Calculated properties

1. L10 PdPt: G0W0 from r²SCAN lifetime of electrons at 2 eV by G0W0 5.7 fs, inelastic mean free path of electrons at 2 eV by G0W0 7.5 nm, inelastic mean free path of electrons at 5 eV by G0W0 3.06 nm, lifetime of holes at 2 eV by G0W0 2.0 fs, inelastic mean free path of holes at 2 eV by G0W0 1.1 nm
2. monoclinic RhBi2: G0W0 from r²SCAN lifetime of electrons at 2 eV by G0W0 10.8 fs, inelastic mean free path of electrons at 2 eV by G0W0 5.8 nm, inelastic mean free path of electrons at 5 eV by G0W0 1.2 nm, lifetime of holes at 2 eV by G0W0 10.5 fs, inelastic mean free path of holes at 2 eV by G0W0 1.9 nm
3. ZrCoGe2 (Cmcm), start: r²SCAN: G0W0 from r²SCAN lifetime of electrons at 2 eV by G0W0 8.52 fs, inelastic mean free path of electrons at 2 eV by G0W0 2.7 nm, lifetime of holes at 2 eV by G0W0 5.3 fs, inelastic mean free path of holes at 2 eV by G0W0 0.9 nm, inelastic mean free path of electrons at 5 eV by G0W0 0.9 nm
4. HfTaC2 (R-3m): G0W0 from r²SCAN lifetime of electrons at 2 eV by G0W0 10.5 fs, inelastic mean free path of electrons at 2 eV by G0W0 8.6 nm, inelastic mean free path of electrons at 5 eV by G0W0 1.83 nm, lifetime of holes at 2 eV by G0W0 17.7 fs, inelastic mean free path of holes at 2 eV by G0W0 13.0 nm
5. InSb2Te4 (R-3m): G0W0 from r²SCAN lifetime of electrons at 2 eV by G0W0 9.7 fs, inelastic mean free path of electrons at 2 eV by G0W0 6.3 nm, inelastic mean free path of electrons at 5 eV by G0W0 1.68 nm, lifetime of holes at 2 eV by G0W0 8.5 fs, inelastic mean free path of holes at 2 eV by G0W0 4.7 nm
6. C14 Ti2Ni3Si: G0W0 from r²SCAN lifetime of electrons at 2 eV by G0W0 3.3 fs, inelastic mean free path of electrons at 2 eV by G0W0 0.7 nm, inelastic mean free path of electrons at 5 eV by G0W0 0.4 nm, lifetime of holes at 2 eV by G0W0 4.3 fs, inelastic mean free path of holes at 2 eV by G0W0 0.78 nm
7. Ba3Ga3As (Imm2), start: r²SCAN: G0W0 from r²SCAN lifetime of electrons at 2 eV by G0W0 3.4 fs, inelastic mean free path of electrons at 2 eV by G0W0 1.2 nm, lifetime of holes at 2 eV by G0W0 3.6 fs, inelastic mean free path of holes at 2 eV by G0W0 0.9 nm, inelastic mean free path of electrons at 5 eV by G0W0 0.6 nm
8. HfMoTc2 (Fm-3m): G0W0 from r²SCAN lifetime of electrons at 2 eV by G0W0 11.1 fs, inelastic mean free path of electrons at 2 eV by G0W0 4.4 nm, inelastic mean free path of electrons at 5 eV by G0W0 0.9 nm, lifetime of holes at 2 eV by G0W0 17.6 fs, inelastic mean free path of holes at 2 eV by G0W0 7.5 nm
9. Ti2Ag (I4/mmm): G0W0 from r²SCAN lifetime of electrons at 2 eV by G0W0 3.4 fs, inelastic mean free path of electrons at 2 eV by G0W0 1.1 nm, inelastic mean free path of electrons at 5 eV by G0W0 0.6 nm, lifetime of holes at 2 eV by G0W0 3.9 fs, inelastic mean free path of holes at 2 eV by G0W0 1.3 nm
10. Sc4Ni3Ga (R-3m): G0W0 from r²SCAN lifetime of electrons at 2 eV by G0W0 6.9 fs, inelastic mean free path of electrons at 2 eV by G0W0 1.63 nm, inelastic mean free path of electrons at 5 eV by G0W0 0.3 nm, lifetime of holes at 2 eV by G0W0 4.4 fs, inelastic mean free path of holes at 2 eV by G0W0 0.4 nm
11. Sc2SbS (R-3m): G0W0 from r²SCAN lifetime of electrons at 2 eV by G0W0 3.3 fs, inelastic mean free path of electrons at 2 eV by G0W0 0.73 nm, inelastic mean free path of electrons at 5 eV by G0W0 0.6 nm, lifetime of holes at 2 eV by G0W0 9.3 fs, inelastic mean free path of holes at 2 eV by G0W0 5.8 nm
12. CuAsTe (Pnma): G0W0 from r²SCAN lifetime of electrons at 2 eV by G0W0 8.3 fs, inelastic mean free path of electrons at 2 eV by G0W0 2.7 nm, inelastic mean free path of electrons at 5 eV by G0W0 1.55 nm, lifetime of holes at 2 eV by G0W0 6.0 fs, inelastic mean free path of holes at 2 eV by G0W0 1.6 nm
13. parkerite-type Ni3Bi2Se2: G0W0 from r²SCAN lifetime of electrons at 2 eV by G0W0 5.9 fs, inelastic mean free path of electrons at 2 eV by G0W0 2.3 nm, inelastic mean free path of electrons at 5 eV by G0W0 1.9 nm, lifetime of holes at 2 eV by G0W0 5.9 fs, inelastic mean free path of holes at 2 eV by G0W0 0.4 nm
14. NaAg8Al4 (I4/mmm): G0W0 from r²SCAN lifetime of electrons at 2 eV by G0W0 13.6 fs, inelastic mean free path of electrons at 2 eV by G0W0 9.6 nm, inelastic mean free path of electrons at 5 eV by G0W0 3.0 nm, lifetime of holes at 2 eV by G0W0 8.7 fs, inelastic mean free path of holes at 2 eV by G0W0 6.7 nm
15. Au2Al3 (P-3m1): G0W0 from r²SCAN lifetime of electrons at 2 eV by G0W0 14.0 fs, inelastic mean free path of electrons at 2 eV by G0W0 13.8 nm, inelastic mean free path of electrons at 5 eV by G0W0 2.62 nm, lifetime of holes at 2 eV by G0W0 14.3 fs, inelastic mean free path of holes at 2 eV by G0W0 14.9 nm
16. Ni3N (P6_322): G0W0 from r²SCAN lifetime of electrons at 2 eV by G0W0 4.7 fs, inelastic mean free path of electrons at 2 eV by G0W0 1.4 nm, inelastic mean free path of electrons at 5 eV by G0W0 0.6 nm, lifetime of holes at 2 eV by G0W0 1.9 fs, inelastic mean free path of holes at 2 eV by G0W0 0.2 nm
17. 211 MAX phase Nb2AlC: G0W0 from r²SCAN lifetime of electrons at 2 eV by G0W0 8.3 fs, inelastic mean free path of electrons at 2 eV by G0W0 3.12 nm, inelastic mean free path of electrons at 5 eV by G0W0 0.8 nm, lifetime of holes at 2 eV by G0W0 9.0 fs, inelastic mean free path of holes at 2 eV by G0W0 2.7 nm
18. LaNi3Ge2 (P63/mmc): G0W0 from r²SCAN lifetime of electrons at 2 eV by G0W0 10.5 fs, inelastic mean free path of electrons at 2 eV by G0W0 2.0 nm, inelastic mean free path of electrons at 5 eV by G0W0 0.6 nm, lifetime of holes at 2 eV by G0W0 3.3 fs, inelastic mean free path of holes at 2 eV by G0W0 0.35 nm
19. Ca4GaSi3 (Pmm2): G0W0 from r²SCAN lifetime of electrons at 2 eV by G0W0 5.2 fs, inelastic mean free path of electrons at 2 eV by G0W0 2.05 nm, inelastic mean free path of electrons at 5 eV by G0W0 0.5 nm, lifetime of holes at 2 eV by G0W0 4.4 fs, inelastic mean free path of holes at 2 eV by G0W0 1.5 nm
20. LuBeGe (P-6m2): G0W0 from r²SCAN lifetime of electrons at 2 eV by G0W0 8.4 fs, inelastic mean free path of electrons at 2 eV by G0W0 6.0 nm, inelastic mean free path of electrons at 5 eV by G0W0 1.5 nm, lifetime of holes at 2 eV by G0W0 7.2 fs, inelastic mean free path of holes at 2 eV by G0W0 4.4 nm
21. NbSi2 (Cmcm): G0W0 from r²SCAN lifetime of electrons at 2 eV by G0W0 8.6 fs, inelastic mean free path of electrons at 2 eV by G0W0 4.1 nm, inelastic mean free path of electrons at 5 eV by G0W0 1.4 nm, lifetime of holes at 2 eV by G0W0 10.1 fs, inelastic mean free path of holes at 2 eV by G0W0 5.93 nm
22. CdI2-type TiTe2: G0W0 from r²SCAN lifetime of electrons at 2 eV by G0W0 3.18 fs, inelastic mean free path of electrons at 2 eV by G0W0 0.8 nm, inelastic mean free path of electrons at 5 eV by G0W0 1.6 nm, lifetime of holes at 2 eV by G0W0 6.6 fs, inelastic mean free path of holes at 2 eV by G0W0 2.7 nm
23. NiZnSn (F-43m): G0W0 from r²SCAN lifetime of electrons at 2 eV by G0W0 9.7 fs, inelastic mean free path of electrons at 2 eV by G0W0 9.3 nm, inelastic mean free path of electrons at 5 eV by G0W0 3.2 nm, lifetime of holes at 2 eV by G0W0 4.9 fs, inelastic mean free path of holes at 2 eV by G0W0 0.72 nm
24. Li2SrAg2 (P4/mmm): G0W0 from r²SCAN lifetime of electrons at 2 eV by G0W0 3.4 fs, inelastic mean free path of electrons at 2 eV by G0W0 2.2 nm, inelastic mean free path of electrons at 5 eV by G0W0 0.6 nm, lifetime of holes at 2 eV by G0W0 3.3 fs, inelastic mean free path of holes at 2 eV by G0W0 2.8 nm
25. Hf4C3N (R-3m): G0W0 from r²SCAN lifetime of electrons at 2 eV by G0W0 11.2 fs, inelastic mean free path of electrons at 2 eV by G0W0 10.2 nm, inelastic mean free path of electrons at 5 eV by G0W0 1.8 nm, lifetime of holes at 2 eV by G0W0 18.6 fs, inelastic mean free path of holes at 2 eV by G0W0 10.5 nm
26. Y5Ge2Sb2 (Cmce): G0W0 from r²SCAN lifetime of electrons at 2 eV by G0W0 4.3 fs, inelastic mean free path of electrons at 2 eV by G0W0 1.3 nm, inelastic mean free path of electrons at 5 eV by G0W0 0.3 nm, lifetime of holes at 2 eV by G0W0 7.8 fs, inelastic mean free path of holes at 2 eV by G0W0 1.2 nm
27. Sr3Si4 (C2/c), start: r²SCAN: G0W0 from r²SCAN lifetime of electrons at 2 eV by G0W0 4.0 fs, inelastic mean free path of electrons at 2 eV by G0W0 1.7 nm, lifetime of holes at 2 eV by G0W0 5.5 fs, inelastic mean free path of holes at 2 eV by G0W0 1.3 nm, inelastic mean free path of electrons at 5 eV by G0W0 0.6 nm
28. Ba5AlI4 (I4/m): G0W0 from r²SCAN lifetime of electrons at 2 eV by G0W0 2.6 fs, inelastic mean free path of electrons at 2 eV by G0W0 0.8 nm, inelastic mean free path of electrons at 5 eV by G0W0 0.286 nm
29. Ba2MgCd6 (P-3m1): G0W0 from r²SCAN lifetime of electrons at 2 eV by G0W0 5.4 fs, inelastic mean free path of electrons at 2 eV by G0W0 3.1 nm, inelastic mean free path of electrons at 5 eV by G0W0 0.8 nm, lifetime of holes at 2 eV by G0W0 3.6 fs, inelastic mean free path of holes at 2 eV by G0W0 1.8 nm
30. TiTa2Mo (Immm): G0W0 from r²SCAN lifetime of electrons at 2 eV by G0W0 6.5 fs, inelastic mean free path of electrons at 2 eV by G0W0 3.0 nm, inelastic mean free path of electrons at 5 eV by G0W0 0.5 nm, lifetime of holes at 2 eV by G0W0 3.2 fs, inelastic mean free path of holes at 2 eV by G0W0 0.9 nm
31. W2GeAs3 (P-4m2): G0W0 from r²SCAN lifetime of electrons at 2 eV by G0W0 3.9 fs, inelastic mean free path of electrons at 2 eV by G0W0 1.7 nm, inelastic mean free path of electrons at 5 eV by G0W0 0.7 nm, lifetime of holes at 2 eV by G0W0 7.9 fs, inelastic mean free path of holes at 2 eV by G0W0 3.6 nm
32. CaNb2Ru3 (P4/mmm): G0W0 from r²SCAN lifetime of electrons at 2 eV by G0W0 6.8 fs, inelastic mean free path of electrons at 2 eV by G0W0 2.0 nm, inelastic mean free path of electrons at 5 eV by G0W0 0.9 nm, lifetime of holes at 2 eV by G0W0 8.7 fs, inelastic mean free path of holes at 2 eV by G0W0 2.35 nm